- MnFe8Pt3Pd4 (P4mm): MACE-MPA-0 (machine-learned potential) cell volume per atom 14 Å³/atom
- CISb (Pmmn): HSE06+D3 theoretical energy gap 2.2 eV
- Ti3VO8 (C222), -1.5% biaxial strain in the (100) plane: GGA-PBEsol cell volume per atom 11 Å³/atom
- MgSnO3 (P4mm): r2SCAN+rVV10 (remark: doubtful) hole effective mass mh* harmonically averaged over directions 2.465 m_0